Computed values

At the HSE06 level, substitutional iron on the titanium site in anatase (TiO2) (charge +2, spin 2, about Cs symmetry, nucleus: Fe with 6 O at 1.78 to 1.90 Å, part of the defect and with the most spin) (remark: transition-metal guests' couplings missed their lab check; a lower, rearranged state exists; the orbital term is left out, and may be large) shows a principal component of the ⁵⁷Fe hyperfine tensor (smallest in absolute value) of -10.9 MHz, a principal value of A(⁵⁷Fe) with the middle absolute value of -12.3 MHz, a ⁵⁷Fe hyperfine A-tensor principal value (largest in magnitude) of -12.7 MHz and a core-polarization contribution to the ⁵⁷Fe isotropic hyperfine coupling constant of -23.0 MHz.

According to r²SCAN on r²SCAN+rVV10 geometries, one Cl2 molecule in densified amorphous SiO2 (remark: not checked against measurements; the glass is a bond-switching model; for the intact gas, which may also react with the glass) has a solution energy at the most stable site (relative to the free gas, negative if bound, median of 5 cells) of 0.74 eV.

According to ωB97M-V/SMD//B3LYP-D4 with 12 explicit outer waters, [CuF(OH)(H2O)3] in water (square pyramidal, doublet) has a total outer-water charge (IAO) of -0.05 e.

According to HSE06 (partly with r²SCAN force constants) + T-matrix and Boltzmann transport, Sn on B's site in BN [F-43m] (charge +1, no free-carrier scattering, 1e20 defects/cm³) (remark: the same calculation in r2SCAN missed its lab check on dopants that give free carriers; the defect's scattering is probably a little low; from a small supercell, whose images affect the defect strongly) has a lattice thermal conductivity at 300 K with defect scattering from force-constant changes only of 482 W m-1 K-1.

According to PBE0-D3(BJ)/SMD//B3LYP-D4 with no outer waters, the aqueous conversion of [TiO(CHO2)(OH)(H2O)3] (distorted octahedral, singlet, ligand bound by 1 carboxyl O) to [Ti(CH2O2)(OH)4] (trigonal bipyramidal, singlet, ligand bound by 1 carboxyl O, protonated at carboxyl O) (balanced by liquid water; ligand, in any protonation state: formate) (remark: not checked against measurements) has a ΔG° at 25 °C of -4.0 kJ mol⁻¹.

At the scalar-relativistic r²SCAN level, a pair of neutral Al and Pt atoms in vacuum (zero of energy at infinitely separated atoms, lowest electronic state obtained) (remark: not checked against measurements; lacks spin-orbit coupling, which matters here) shows a V(r = 0.9 Å) of 183.8 eV, a V(r = 1 Å) of 116.1 eV, a V(r = 1.1 Å) of 71.75 eV, a V(r = 1.2 Å) of 43.92 eV, a V(r = 1.3 Å) of 26.26 eV and a V(r = 1.4 Å) of 14.89 eV.

According to transition-state theory on rev-vdW-DF2//r²SCAN+rVV10, the reaction [C5H7O2]* + Mo(NMe2)4 → NMe2* + [C5H7O2]Mo(NMe2)3 (Mo(NMe2)4 = tetrakis(dimethylamido)molybdenum) at a full inhibitor layer of acetylacetone (enol) (bound by Hacac + NH2* → C5H7O2* + NH3; 3.4 per nm²), less one molecule per cell, on amorphous Si3N4 with 4.3 NH2 and 4.3 NH per nm² (1.16 nm² cell, gas at 10 Pa) (remark: not checked against measurements; from a constrained structure, not a true saddle; its edge-sharing tetrahedra may be unusually reactive; one patch of a glass that a learned potential made; the slab has a lower form; with estimated vibrations) has a log10 of the rate constant from the adsorbed state in s⁻¹ at 250 °C of -27.1.

At the HSE06 level, ScPdZn [Cmcm, no. 63] (r2SCAN-relaxed structure, a < c < b) shows a mean Fermi velocity v_F of 7.08 ×10⁵ m/s.

At the BEEF-vdW on rev-vdW-DF2 geometries level, an ordered monolayer of the phosphonic acid C8H19O3P (R-PO(OH)2 → RPO3H* + H*, R = octyl, H* on a surface anion) on clean alpha-Al2O3 (0001) (1-molecule cell, 5.11 molecules/nm²) (remark: this kind of calculation missed its lab check; such changes were mostly too negative; protons moved, so the layer isn't quite the equation's product; includes a rearrangement of the surface) shows a work function change upon coating (vacuum level shift, no band bending) of -0.08 eV.

According to r²SCAN+rVV10, the etch step (*Ge)(*GeH)2GeH + HF(g) → (*Ge)(*GeH)2GeF + H2(g) (HF replacing H) on Ge(110) surface with each topmost Ge atom bonded to one H atom (in-plane cell area of 1.36 nm²) has a ZPE correction to the activation energy from the adsorbed state of -0.07 eV, a ΔZPE (separated reactants → TS) of -0.05 eV, a ΔE_ZPE of adsorption into the pre-reaction state of 0.02 eV and a vibrational zero-point energy of the separated products relative to that of the separated reactants of -0.12 eV.

At the optB88-vdW//rev-vdW-DF2 level, TiH(NH)(a) → Ti(NH)(a) + H(a) on TiN(100)-N/Ti (remark: this method puts whole depositions too far uphill) shows a ΔE of reaction with adsorbates at infinite separation of 1.17 eV.

At the PBEsol on r²SCAN geometries level, slip by 1/6[11-2] on the (111) plane in Ni3Ga [Pm-3m, no. 221] (glide plane in the 2.04 Å interlayer gap) (remark: not checked against measurements) shows an unstable SFE with out-of-plane relaxation only of 234 mJ/m² and a γ-surface energy at the full slip vector, atoms relaxed only perpendicular to the slip plane of 184 mJ/m².